Calculated properties

Compound; Space group; Theory; Theoretical band gap [eV]
PdCeCl₆; #2; r²SCAN+rVV10; 0.7